DFT results

## (101) face of alpha-cristobalite SiO2 carrying 4.9 hydroxyls per square nanometre as single silanols, C atom (in a molecule with no bond to the surface; bonded to 3 H and C) of intact adsorbed MeCHO, surface coverage 0.61 nm⁻²
r2SCAN+rVV10 results
remark: at best metastable, as a reacted form is lower
bond length d(C-H): 1.09 angstrom
bond distance R(C–C): 1.48 angstrom
height h above the top non-H atom of the adsorbate-free slab: 1.6 angstrom